Calculated properties

formula & symmetry & case & theory & remark & result \\
\hline
sphalerite-type cadmium(II) telluride & - & missing Te atom, total magnetic moment 1 μB for q = +1 and 0 μB for q = 0 & DD-r2SCAN + one-dimensional multiphonon theory with HSE06 coupling & one charge is never the lowest (negative U); one vibration describes it poorly; from an extrapolated curve; such values missed their lab check badly, and real capture can be far faster & σ$_{p}$(T = 300 K) for direct multiphonon capture of a hole at a defect of charge 0 1.9e-14 cm² \\
reaction Al(CH3)* → Al* + CH3* on Al/Cu-terminated θ-CuAl2(101) & - & - & r2SCAN+rVV10//rev-vdW-DF2 & this method puts whole depositions too far uphill & reaction energy with each species adsorbed separately -0.01 eV \\
a-In-Zn-O (cation ratio In:Zn = 1:2) & - & Zn atom (bonded to 4 O; 2.43 Å from the defect) at interstitial H (charge -1; as a hydroxyl; nearest metals Zn at 2.3 Å, Zn at 2.4 Å, In at 2.8 Å, Zn at 3.0 Å and In at 3.0 Å) & DFT (r2SCAN) & not checked against measurements; a learned potential made the glass; it may ionize in a larger cell; metals trap two of the electrons, and in HSE06 such forms are almost never as stable as charge +1; without the cell's charged background, about 0.2 eV higher per unit of positive charge; with the core hole its sign may differ & initial-state zinc 1s core-electron binding energy minus its mean value in the film without defects -0.06 eV; initial-state chemical shift of the Zn 1s XPS binding energy from the same atom's defect-free value 0.20 eV \\
single H substituting for one O in amorphous In–Sn oxide of composition In:Sn = 5:1 & - & - & HISS & a learned potential made the glass; not checked against measurements; leaves out levels buried in the valence band; some of its traps are shallow in r2SCAN, and may ionise in a larger cell & site-to-site standard deviation of the filled Kohn-Sham defect level, q = -1 0.29 eV \\
gas-phase formation of HfBrCl$_{3}$ and HCl from HfCl$_{4}$ and HBr by protonolysis & - & - & transition-state theory with Eckart tunneling on PW6B95-D3(BJ)//ωB97X-D3(BJ) & the same calculation in ωB97M-V missed its lab check on rates & log₁₀[k$_{∞}$(100 °C)/(cm³ molec⁻¹ s⁻¹)] -16.3; log₁₀[k$_{∞}$(200 °C)/(cm³ molec⁻¹ s⁻¹)] -15.5; log₁₀[k$_{∞}$(300 °C)/(cm³ molec⁻¹ s⁻¹)] -15.0; log₁₀[k$_{∞}$(400 °C)/(cm³ molec⁻¹ s⁻¹)] -14.5 \\
alpha-Al2O3 & R-3c & Mg on Al's site next to Mg on Al's site, charge -1, spin 1/2, about C1 symmetry, nucleus: Mg with 6 O at 1.95 to 2.06 Å, part of the defect, 2.02 Å from the atom with the most spin & r2SCAN on HSE06 geometries & - & ²⁵Mg quadrupolar coupling constant C$_{Q}$ 4.92 MHz; atomic spin population (Voronoi partitioning) -0.002 electrons \\
gaseous Te(iPr)Cl & - & name: chloro(isopropyl)tellurium & G0W0@ωB97X-D3(BJ)//ωB97X-D3(BJ) & - & binding energy of occupied level 1 counted down from the HOMO, degenerate levels counted once 8.1 eV \\
zinc-blende gallium monoarsenide & F$\bar{4}$3m, #216 & complex of a Cu-for-Ga substitution and a Se-for-As substitution, charge -1, atom: Se with 1 Cu at 2.46 Å and 3 Ga at 2.50 Å, part of the defect & HSE06 ΔSCF on r2SCAN geometries & such values missed their lab check, which had only other elements; one k-point can split like atoms by about 0.3 eV & Se 3d core-level shift with respect to Se_As in the +1 charge state -0.73 eV \\
Ge4SeS3 & P-1 & interstitial Pd, an ordered alloy & r2SCAN+rVV10 & - & closest palladium–germanium distance, charge state +2 2.37 Å; closest palladium–sulfur distance, charge state +1 2.34 Å; closest palladium–sulfur distance, charge state 0 2.31 Å \\
aqueous-phase process [Sc(C$_{3}$H$_{2}$O$_{4}$)(H$_{2}$O)$_{4}$]⁺ + H$_{2}$O → [Sc(C$_{3}$H$_{2}$O$_{4}$)(OH)(H$_{2}$O)$_{4}$] + H⁺ & - & ligand, in any protonation state: malonate & ωB97M-V/SMD//B3LYP-D4 with no outer waters and a literature proton hydration energy & this method missed its lab check; the method's mean absolute error on like measurements is 4.1 log units & acidity constant pK_a at 25 °C 4.2; standard-state reaction Gibbs free energy (25 °C) 23.8 kJ/mol \\
a-In-Ga-O (cation ratio In:Ga = 2:1) & - & In atom (with a share of the trapped electrons; neighbours O at 2.16, 2.21, 2.39 and 2.52 Å; nearest metal In at 3.09 Å; 2.83 Å from the defect) at interstitial H (charge -1; as a hydroxyl; nearest metals In at 2.5 Å, Ga at 2.7 Å, In at 2.8 Å, In at 2.8 Å and Ga at 2.9 Å) & LAK ΔSCF on r2SCAN geometries & not checked against measurements; a learned potential made the glass; it may ionize in a larger cell; metals trap two of the electrons, and in HSE06 such forms are almost never as stable as charge +1; includes a lasting rearrangement of the glass; without the cell's charged background, about 0.2 eV higher per unit of positive charge & In 3d XPS binding energy shift vs. the mean over In atoms in the defect-free film -0.51 eV \\
reaction 21/4 ZrSi2(s) + ZrCpCl3(g) → 11/2 ZrSi(s) + 5 SiC(s) + 3/4 ZrCl4(g) + 5/2 H2(g) & - & - & rev-vdW-DF2 & this method missed its lab check, putting depositions too far uphill & electronic energy of reaction -2.06 eV; reaction free energy ΔG(T = 200 °C, p$_{i}$ = 1 bar for each gas) -3.41 eV; reaction free energy ΔG(T = 300 °C, p$_{i}$ = 1 bar for each gas) -3.58 eV; reaction free energy ΔG(T = 400 °C, p$_{i}$ = 1 bar for each gas) -3.75 eV \\
(Na, Sc)-codoped w-ZnO with Na on 8.33% and Sc on 8.33% of cation sites & - & σ = 0, single SQS configuration, Zn$_{40}$Na$_{4}$Sc$_{4}$O$_{48}$ & hybrid DFT (HSE06) & this method missed its lab check & computed band-gap energy (counting any defect levels) 2.6 eV \\
Cr in fcc Ir at the Σ = 11 symmetric tilt boundary, GB plane (113), rotation axis [1$\bar{1}$0] & - & solute concentration at the boundary of 1 atom/0.86 nm² & DFT (r2SCAN) & not checked against measurements & solute segregation energy at the fracture surface, lowest-energy site of both surfaces, relative to a substitutional site in bulk Ir (negative means attraction to the surface) -0.15 eV \\
β-trisilicon tetranitride & P6$_{3}$/m, #176 & complex of an O-for-N substitution and a missing N atom, first N site 3-coordinate by Si, mean 1.73 Å, second N site 3-coordinate by Si, mean 1.74 Å, spin-only moments 0 μB (charge 0) and 1 μB (charge -1), charge -1 in a higher-lying local minimum & HISS & such values missed their lab check & E$_{em}$ for electron capture at q = 0 (vertical, if radiative) 0.49 eV; E$_{abs}$ for electron photoemission to the conduction band from q = -1 (vertical) 2.56 eV; photon energy of vertical emission on hole capture at charge -1, if radiative 4.07 eV; Franck-Condon photoionization energy for hole release from charge 0 6.13 eV \\
amorphous In-Ga-Zn oxide (In:Ga:Zn = 2:1:3) & - & In atom (neighbours O at 2.03, 2.05, 2.07 and 2.12 Å; nearest metal In at 3.11 Å; 2.44 Å from the defect) at an O vacancy (charge +2; the missing O was bonded to 2 In and 1 Zn; nearest metals Zn at 2.1 Å, In at 2.4 Å, In at 2.8 Å, Zn at 3.1 Å and Zn at 3.1 Å) & DFT (r2SCAN) & such values missed their lab check, which had only other elements; a learned potential made the glass; includes a lasting rearrangement of the glass & C_Q(¹¹⁵In) -285 MHz; asymmetry η$_{Q}$ of the quadrupole coupling tensor 0.40 \\
hexagonal boron nitride & - & C-for-N substitution, at the measured lattice, charge +1, atom: N with 3 B at 1.43 to 1.46 Å, 2.5 Å from the defect & DFT (r2SCAN) & - & ground-state partial charge on nitrogen from Bader analysis -2.18 e; Bader charge difference Δq of N (defective minus pristine crystal) 0.04 e \\
titanium disilicide & Cmcm, #63 & vacancy-assisted Zn migration, Si-site substitution plus Si vacancy, a < c < b cell convention & PBEsol on r2SCAN geometries & not checked against measurements & E$_{b}$(solute–vacancy), with E$_{b}$ > 0 for attraction -0.14 eV \\
non-crystalline InGaZnO$_{4}$ & - & Ga atom (bonded to 4 O; 3.29 Å from the defect) at an O vacancy with one H 2.2 Å away (charge -1; as H on metal; the missing O was bonded to 1 In, 1 Ga and 1 Zn; the metals nearest to the vacant site are In at 1.6 Å, Ga at 1.7 Å, Zn at 2.5 Å, Zn at 2.7 Å and Ga at 3.7 Å) & HSE06 on r2SCAN geometries & such values missed their lab check; a learned potential made the glass; metals trap two of the electrons, and in HSE06 such forms are almost never as stable as charge +1 & ⁷¹Ga QCC (C_Q) 9.4 MHz \\
S substituted for one N atom 0.8 Å below the N-terminated ε-TaN(10$\bar{1}$1) surface & - & S moves off-site on relaxation & RPBE on rescaled rev-vdW-DF2 geometries & the same calculation in rev-vdW-DF2 missed its lab check on pure metals & substitution energy (S taken from gaseous H2S minus H2, N returned to gaseous NH3 minus 3/2 H2) -0.70 eV; energy of segregation from the corresponding site 4.8 Å deep to this site (negative if favorable) -3.40 eV \\
amorphous In-Zn oxide (In:Zn = 1:5) & - & O atom (of those within 4 Å) whose 1s level changes most at an O vacancy holding one H (charge +1) & LAK on r2SCAN geometries & such values missed their lab check; a learned potential made the glass; some sites include a lasting rearrangement of the glass & average absolute quadrupolar coupling constant C_Q of O-17, 5 sites bonded to 4 Zn 2.30 MHz \\
clean ruthenium (10$\bar{1}$0) surface & - & ordered monolayer of the amine C6H7N (R-NH2 → RNH2*, R = phenyl), 3.49 molecules/nm², 2 per cell & r2SCAN+rVV10 on rev-vdW-DF2 geometries & not checked against measurements & φ (uncoated substrate) 4.83 eV \\
V_O at the 180° (010) domain wall in orthorhombic Pca2_1 HfO$_{2}$ & - & with the tetragonal pattern reversed and the polar layers in register, which is locally Pbca, at +1% biaxial strain across the polar axis, charge +2, defect at (0.25, 0.75, 0.25) of the non-polar parent's cell, 3-fold O site, one defect per 53 Å² of wall & PBEsol on r2SCAN+rVV10 geometries & not checked against measurements; uncorrected for its images' field, which can attract the wall & energy of attraction between the defect and the domain wall (negative if they repel) -0.001 eV; absolute domain-to-domain energy difference of the defect 0.000 eV \\
Cu2O & Pn-3m & interstitial Pd & hybrid DFT (HSE06) & - & closest palladium–oxygen distance, charge state +1 2.34 Å; closest palladium–oxygen distance, charge state 0 2.32 Å; closest palladium–copper distance, charge state -1 2.43 Å \\
CdTe (F-43m) with Br on 3.12% of the Te sites (4.5×10²⁰ cm⁻³) & - & periodic array of neutral dopants, at the undoped r2SCAN+rVV10 lattice, no spin-orbit coupling & TASK on r2SCAN geometries & not checked against measurements & energy shift of the top of the valence band on doping, with the cores of the host atoms lined up -0.062 eV; VBM spectral weight 96 %; VBM weight on Br 0.4 %; dopant-induced CB edge shift (host-core reference) -0.123 eV; conduction-band-edge spectral weight after doping 97 %; fraction of the conduction band edge state on bromine 1.1 % \\
O vacancy near the Al$_{2}$O$_{3}$/As-terminated GaAs(001) interface & - & 5.9 Å into the amorphous Al2O3 from interface 1, the upper As-terminated (001) face of GaAs against Al2O3, total charge +1, reaction: H in the O vacancy → the vacancy + H on a nearby anion & r2SCAN + transition-state theory with a kT/h prefactor & one path at one site in one model; may include a change elsewhere in the stack; the products have a lower arrangement; not checked against measurements & log10 k$_{r}$ (s⁻¹, ZPE-corrected, T = 125 °C) 4.7; log10 k$_{r}$ (s⁻¹, ZPE-corrected, T = 400 °C) 8.3 \\
transition state of the gas-phase ligand exchange Ta(CH$_{3}$)$_{3}$Cl$_{2}$ + SiH$_{3}$N(CH$_{3}$)$_{2}$ → Ta(N(CH$_{3}$)$_{2}$)(CH$_{3}$)$_{3}$Cl + SiH$_{3}$Cl & - & singlet pathway & ωB97X-D3(BJ) & - & Ta···Cl separation in the bond undergoing cleavage 2.79 Å; breaking-bond Ta-Cl MBO 0.32; Si···N separation in the bond undergoing cleavage 2.29 Å; breaking-bond Si-N MBO 0.34; length of the forming Ta–N bond 2.12 Å; Mayer bond order of the developing tantalum–nitrogen bond 0.72 \\
Si0.5Ge0.5(100)-(2×1), with one H on each dimer atom & - & etch step (*Ge)SiH3 + *Ge-H → *Ge + *Ge + SiH4(g) (SiH4 leaving, with a neighbour's H; once the site has reacted with 2 H2), at the Si that starts bonded to H at 1.48, H at 1.48, H at 1.49 and Ge at 2.39 Å, whose 2.39 Å bond breaks, 1.22 nm² cell & HSE06-D3(BJ)//r2SCAN+rVV10 & its k-points omit Γ, so the gap may be too wide; one random arrangement of the alloy & computed HOMO–LUMO gap of the thin slab before the step, including surface states 2.16 eV; slab HOMO energy vs. vacuum before the reaction step -5.30 eV; slab conduction band minimum (CBM) including surface states, relative to vacuum, before reaction -3.14 eV; computed gap between the highest occupied and lowest unoccupied levels of the thin slab at the TS, including surface states 0.88 eV \\
the second intermediate in the aqueous cleavage of the Si-Si bond of SiH-Si at a corner of a ten-atom cage cut from silicon and capped with H, as on a (111) face (a cluster model of silicon) by HF2⁻ with NH4⁺ & - & 3 further explicit waters, etchant at 1 mol/L, its parts already together, associative path; at this point: with the bond broken and a new group on the center & B3LYP-D4/C-PCM & - & Si–Si distance to the leaving group 3.507 Å; Si–F bond distance (new bond) 1.689 Å; angle of the new bond relative to the bond to the leaving group 165 deg \\
diamond (Fd-3m) with In on 3.12% of the C sites (5.5×10²¹ cm⁻³) & - & periodic array of neutral dopants, at the undoped r2SCAN lattice, no spin-orbit coupling & LAK on r2SCAN geometries & not checked against measurements; its carriers are neither clearly free nor bound & dopant-induced shift of the lowest CBM sublevel 0.166 eV; Bloch spectral weight of the lowest-lying level of the split CB edge 73 %; doping-induced shift of the second-lowest level of the split conduction band edge 1.094 eV; spectral weight of the first excited sublevel of the split conduction band minimum (CBM) 11 % \\
reaction Zr(CH2)(CH3)Cp2* → Zr(CH3)Cp2* + CH2* on Al-terminated D023-ZrAl3(110) & - & - & harmonic transition-state theory on optB88-vdW//rev-vdW-DF2 & the same calculation in rev-vdW-DF2 missed its lab check on barriers; the barrier may be too low, as DFT didn't follow the whole path & log10 of the forward rate constant in s⁻¹ at 200 °C 1.2; log10 of the forward rate constant in s⁻¹ at 300 °C 3.3; log10 of the forward rate constant in s⁻¹ at 400 °C 4.8; log10 of the reverse rate constant in s⁻¹ at 300 °C, per site at unit coverages 1.2 \\
gaseous MoO2Cl2(OH2) & - & name: aquadichlorodioxomolybdenum & binary-encounter-Bethe (BEB) theory on G0W0 levels//ωB97X-D3(BJ) & not checked against measurements & total electron-impact ionization cross section Q$_{ion}$(100 eV) 16.0 Å²; total electron-impact ionization cross section Q$_{ion}$(200 eV) 13.2 Å²; total electron-impact ionization cross section Q$_{ion}$(500 eV) 7.97 Å²; total electron-impact ionization cross section Q$_{ion}$(1000 eV) 4.89 Å² \\